When a Zn atom (neighbours O at 1.92, 1.94, 1.95 and 1.98 Å; nearest metal Zn at 2.90 Å; 4.97 Å from the defect) at an O vacancy holding one H (charge 0; as H on metal; the missing O was bonded to 1 Ga and 2 Zn; nearest metals Zn at 1.6 Å, Ga at 1.9 Å, Zn at 1.9 Å, Zn at 3.1 Å and Zn at 3.5 Å) in amorphous Ga-Zn oxide (Ga:Zn = 1:5) is calculated with HSE06 on r²SCAN geometries (remark: not checked against measurements; a learned potential made the glass; it may ionize in a larger cell; the isotropic part lacks core polarization; this form is never the stable one in HSE06), the ⁶⁷Zn isotropic hf coupling is 14.3 MHz, the principal value of A(⁶⁷Zn) with the smallest magnitude is 13.1 MHz, the ⁶⁷Zn hyperfine principal value (intermediate in magnitude) is 13.6 MHz and the largest-magnitude principal value of the ⁶⁷Zn hyperfine tensor is 16.2 MHz.
When a Zn atom (neighbours O at 1.92, 1.98, 1.99 and 1.99 Å; nearest metal Zn at 2.97 Å; 4.12 Å from the defect) at an O vacancy holding one H (charge 0; as H on metal; the missing O was bonded to 2 Ga and 1 Zn; nearest metals Ga at 1.9 Å, Ga at 2.0 Å, Zn at 3.4 Å, Ga at 3.7 Å and Ga at 3.7 Å) in amorphous Ga-Zn oxide (Ga:Zn = 1:1) is calculated with DFT (r2SCAN) (remark: not checked against measurements; a learned potential made the glass; the isotropic part lacks core polarization; this form is never the stable one in HSE06), the ⁶⁷Zn isotropic hf coupling is 9.4 MHz, the principal value of A(⁶⁷Zn) with the smallest magnitude is 9.0 MHz, the ⁶⁷Zn hyperfine principal value (intermediate in magnitude) is 9.3 MHz and the largest-magnitude principal value of the ⁶⁷Zn hyperfine tensor is 9.9 MHz.
When a Zn atom (neighbours O at 1.87, 1.93 and 1.95 Å; nearest metal Zn at 2.69 Å; 4.74 Å from the defect) at an O vacancy holding one H (charge 0; as H on metal; the missing O was bonded to 1 In and 2 Zn; nearest metals Zn at 1.8 Å, Zn at 1.9 Å, In at 2.7 Å, Zn at 3.2 Å and Zn at 3.7 Å) in indium zinc oxide (amorphous, 1 In per 1 Zn) is calculated with HSE06 on r²SCAN geometries (remark: not checked against measurements; a learned potential made the glass; the isotropic part lacks core polarization; this form is never the stable one in HSE06), the ⁶⁷Zn isotropic hf coupling is 5.5 MHz, the principal value of A(⁶⁷Zn) with the smallest magnitude is -0.1 MHz, the ⁶⁷Zn hyperfine principal value (intermediate in magnitude) is 0.5 MHz and the largest-magnitude principal value of the ⁶⁷Zn hyperfine tensor is 15.9 MHz.
We ran LAK on r²SCAN geometries on a Zn atom (neighbours O at 1.93, 1.95 and 2.02 Å; H at 1.75 Å; nearest metal Zn at 2.67 Å; 1.75 Å from the defect) at an O vacancy with one H 3.3 Å away (charge 0; as H on metal; the missing O was bonded to 4 Zn; the metals nearest to the vacant site are In at 1.8 Å, Zn at 2.0 Å, Zn at 2.1 Å, In at 2.5 Å and Zn at 3.4 Å) in indium zinc oxide (amorphous, 1 In per 5 Zn) (remark: not checked against measurements; a learned potential made the glass; it may ionize in a larger cell; the isotropic part lacks core polarization; this form is never the stable one in HSE06) and found that its ⁶⁷Zn isotropic hf coupling is -14.7 MHz, its principal value of A(⁶⁷Zn) with the smallest magnitude is -11.8 MHz, its ⁶⁷Zn hyperfine principal value (intermediate in magnitude) is -15.4 MHz and its largest-magnitude principal value of the ⁶⁷Zn hyperfine tensor is -16.9 MHz.
We ran HSE06 on r²SCAN geometries on a Zn atom (neighbours O at 2.05, 2.07, 2.15, 2.20 and 2.46 Å; nearest metal Ga at 2.77 Å; 3.36 Å from the defect) at an O vacancy holding one H (charge 0; as H on metal; the missing O was bonded to 2 In and 1 Ga; nearest metals Ga at 1.7 Å, In at 2.0 Å, In at 2.4 Å, Ga at 3.3 Å and Zn at 3.4 Å) in amorphous InGaZnO4 (cooled at 3 K/ps) (remark: not checked against measurements; a learned potential made the glass; it may ionize in a larger cell; the isotropic part lacks core polarization; this form is never the stable one in HSE06) and found that its ⁶⁷Zn isotropic hf coupling is 163 MHz, its principal value of A(⁶⁷Zn) with the smallest magnitude is 155 MHz, its ⁶⁷Zn hyperfine principal value (intermediate in magnitude) is 158 MHz and its largest-magnitude principal value of the ⁶⁷Zn hyperfine tensor is 177 MHz.
We ran LAK on r²SCAN geometries on a Zn atom (neighbours O at 1.94, 1.96 and 2.02 Å; H at 1.69 Å; nearest metal Ga at 3.08 Å; 1.69 Å from the defect) at an O vacancy holding one H (charge 0; as H on metal; the missing O was bonded to 1 In, 1 Ga and 1 Zn; nearest metals Ga at 1.9 Å, Zn at 2.0 Å, In at 2.1 Å, In at 3.2 Å and In at 3.2 Å) in amorphous In-Ga-Zn-O (In:Ga:Zn = 2:3:1) (remark: not checked against measurements; a learned potential made the glass; it may ionize in a larger cell; the isotropic part lacks core polarization; this form is never the stable one in HSE06) and found that its ⁶⁷Zn isotropic hf coupling is 50.1 MHz, its principal value of A(⁶⁷Zn) with the smallest magnitude is 47.7 MHz, its ⁶⁷Zn hyperfine principal value (intermediate in magnitude) is 48.3 MHz and its largest-magnitude principal value of the ⁶⁷Zn hyperfine tensor is 54.4 MHz.
When a Zn atom (neighbours O at 1.89 and 1.90 Å; nearest metal Zn at 2.63 Å; 1.75 Å from the defect) with the most spin in its sphere at an O vacancy with one H 4.0 Å away (charge 0; as H on metal; the missing O was bonded to 1 Ga and 3 Zn; the metals nearest to the vacant site are Zn at 1.6 Å, Zn at 1.7 Å, Zn at 1.8 Å, Zn at 3.5 Å and Zn at 3.5 Å) in amorphous In-Ga-Zn-O (In:Ga:Zn = 1:3:6) is calculated with HSE06 on r²SCAN geometries (remark: not checked against measurements; a learned potential made the glass; the isotropic part lacks core polarization; this form is never the stable one in HSE06), the ⁶⁷Zn isotropic hf coupling is 474 MHz, the principal value of A(⁶⁷Zn) with the smallest magnitude is 461 MHz, the ⁶⁷Zn hyperfine principal value (intermediate in magnitude) is 465 MHz and the largest-magnitude principal value of the ⁶⁷Zn hyperfine tensor is 496 MHz.
We ran DFT (r2SCAN) on a Zn atom (neighbours O at 1.96, 1.97 and 2.10 Å; nearest metal In at 2.96 Å; 5.23 Å from the defect) at an O vacancy holding one H (charge 0; as H on metal; the missing O was bonded to 2 In and 2 Zn; nearest metals In at 2.0 Å, Zn at 2.1 Å, Zn at 2.3 Å, In at 2.6 Å and Zn at 2.7 Å) in indium zinc oxide (amorphous, 1 In per 3 Zn) (remark: not checked against measurements; a learned potential made the glass; it may ionize in a larger cell; the isotropic part lacks core polarization; this form is never the stable one in HSE06) and found that its ⁶⁷Zn isotropic hf coupling is 221 MHz, its principal value of A(⁶⁷Zn) with the smallest magnitude is 213 MHz, its ⁶⁷Zn hyperfine principal value (intermediate in magnitude) is 216 MHz and its largest-magnitude principal value of the ⁶⁷Zn hyperfine tensor is 234 MHz.